initially bare amorphous HfO₂, with O replaced by 2 F at 0.8 per nm², recoil ejection of HfF from the surface, Hf at z_top − 1.08 Å (z_top = highest atom), HfF kicked as one unit along the outward normal with its shared ligands, bonded to the surface via 5 Hf-O and 1 F-Hf, A = 1.19 nm², T = 0 K, 20.49 eV recoil, single trajectory, fragment = kicked atoms + ligands that went with them − any that came off by r2SCAN molecular dynamics (remark: a learned potential made the glass) -> F_max, restoring force on the departing fragment 6.56 eV/Å, upward displacement of the departing fragment at the peak retarding force 3.02 Å